Calculations on AlYO3 [P3m1] with LDA (VWN) yield a hole effective mass m_h* harmonically averaged over directions of 1.301 m₀.
With PBE, we obtain for B4PN3 [Cm] a hole effective mass m_h* harmonically averaged over directions of 0.349 m₀.